Compound & System & Method & Remark & Initial-state ΔBE(O 1s) vs. the O mean in the defect-free film [eV] & O 1s binding energy shift in the initial-state approximation, relative to the same atom without the defect [eV] \\
\hline
amorphous InGaZnO$_{4}$ (a-InGaZnO$_{4}$) & O atom (bonded to 1 In, 1 Ga and 1 Zn; 2.77 Å from the defect) at interstitial H (charge -1; as H on metal; nearest metals In at 1.8 Å, Zn at 2.0 Å, Ga at 2.9 Å, Ga at 3.0 Å and Ga at 3.2 Å) & DFT-r2SCAN & not checked against measurements; a learned potential made the glass; usually not the lowest form at this charge; includes a lasting rearrangement of the glass; without the cell's charged background, about 0.2 eV higher per unit of positive charge; with the core hole its sign may differ & 0.04 & -0.18 \\